{"compound": "the gas-phase protolysis Sn(N(CH3)2)4 + N2H4 → Sn(N(CH3)2)3(NH2NH) + HN(CH3)2", "method": "ωB97X-D3(BJ)", "new Sn–N bond length in the first product [Å]": 2.02, "MBO(Sn–N) for the new bond in the first product": 0.96, "Hirshfeld charge of Sn in the first product [e]": 0.66, "H-N distance (new bond, second product) [Å]": 1.01, "Mayer bond order of the second product's new hydrogen–nitrogen bond": 0.98}